First-principles data

ωB97X-D3(BJ) gives the transition state of the gas-phase reaction Hf(CH3O)(MeCp)2(CH3) + SiH3NHSiH3 → Hf(N(SiH3)2)(CH3O)(MeCp)(CH3) + MeCpH (singlet path; second reactant: a molecular model of an imide bridge; surface modeled: silicon nitride; MeCpH: 1-methylcyclopentadiene) a Hf-C distance (breaking bond) of 2.66 Å, a Hf-C Mayer bond order (breaking bond) of 0.65, a H-N distance (breaking bond) of 1.42 Å, a H-N Mayer bond order (breaking bond) of 0.27, a Hf-N distance (forming bond) of 2.23 Å and a Hf-N Mayer bond order (forming bond) of 0.56.